Simulation summary

the Σ3 (11-1)/(-1-15)[1-10] asymmetric tilt grain boundary in fcc Cu, pulled along its normal at 0 K with the lateral lattice held, 39-site bicrystal 2.5 Å across at its narrowest with boundaries 14 Å apart, 450 eV cutoff, strain counted from the clean bicrystal's length | r2SCAN (remark: not fully relaxed) | radius of the largest void, to the nearest nucleus (at 15% strain) 2.8 Å | largest lateral slip between neighbouring atoms (at 15% strain) 0.8 Å